First-principles data

- a-InGaZnO₄, Zn atom (bonded to 4 O at 1.91 to 2.14 Å), quenched sample no. 1, free of defects: HSE06 on r2SCAN geometries (remark: such values missed their lab check; a learned potential made the glass) zinc-67 quadrupolar coupling C_Q 25.7 MHz